First-principles data

- Ru_Al at the (112)[1-10] symmetric tilt grain boundary in θ-CuAl2, solute swapped for an Al atom 0.3 Å from the plane of the boundary, one per 0.83 nm² of boundary area: r²SCAN (remark: not checked against measurements; it has split into two defects; the solute relaxes over 1 Å off that site) segregation energy from a substitutional site in bulk CuAl2 (negative if bound) -1.46 eV